formula, symmetry, theory, result
Sr-Mg-Au-Al compound SrMg2Au2Al2, "R-3m, No. 166", rev-vdW-DF2, density of states within about 0.2 eV of the Fermi level 0.495 states/eV per atom
Fe-Co-Pd-Mn compound FeCoPd4Mn10, "C2/m, No. 12", PET-OMat-S (machine-learned potential), formation energy 0.1 eV per atom
Cs-Rb-Ag-Bi compound CsRbAgBi, "P21/m, No. 11", HSE06, elastic Debye temperature 103.6 K
In2Te3 (indium telluride), "P3m1, No. 156", rVV10, density of states within about 0.2 eV of the Fermi level 0.428 states/eV per atom; energy relative to the F-43m structure 160.1 meV/atom